* Cu3NiAl6 [Amm2]: HSE theoretical band gap Eg 0.00 eV
* Si2S3Se [Cm], Cl substituting for S (site 2 of 3), 1 in 24: rVV10 total magnetic moment per cell 1 Bohr magnetons, maximum site-projected spin moment 0.127 Bohr magnetons
* Pt-Ni-Al compound Pt2NiAl3 [#115], gallium on the platinum site (Ga_Pt), 1 in 8: BEEF-vdW DOS within ~0.4 eV of EF 0.528 states/eV per atom
* AlC2O6Rb [#148], cobalt on the aluminum site (Co_Al), 1 in 4: r2SCAN+rVV10 substitution energy E_sub 5.91 eV